Simulation summary

Mg2ScPd3 in P4/mmm, #123 (uniaxial [110] strain of +3%) was studied in PBEsol, where its calculated band gap equals 0.00 eV.
SrAg2Ge2 in I4/mmm, #139 (using the SrNi2Ge2 cell parameters) was studied in SG4, where its calculated band gap equals 0.00 eV.
InGa6AlN8 in P-42m, #111 was studied in HISS+SOC, where its calculated band gap equals 3.58 eV.
Ta2NiAl3 in P63/mmc, #194 was studied in HSE06, where its calculated band gap equals 0.00 eV.
Cu2SbTe in Amm2, #38 was studied in rev-vdW-DF2, where its calculated band gap equals 0.00 eV.
Within LDA+SOC, Ti3Au in P4/mmm (+1% biaxial strain in the (001) plane) is found to have a calculated band gap of 0.00 eV. Measurements on unstrained Ti3Au (A15, Pm-3n) find a band gap of 0 eV (a metal, no gap).
NiCo2SiGe in P-6m2, #187 (at p = 12 GPa) was studied in HSE06, where its calculated band gap equals 0.00 eV.
Within HSE06, HfSc3Co2 in Fmm2, #42 is found to have a calculated band gap of 0.00 eV.